La₃Pt₂Zn₂Si₄ in No. 71
functional: r2SCAN
colour CIELAB (L*): 75
colour CIELAB (a*): -4
colour CIELAB (b*): 0.00
colour CIELAB (C*): 4

BaCu₃O₄ in No. 65
functional: r2SCAN
electron mass (along a): 0.38 m_e
electron mass (along b): 4.9 m_e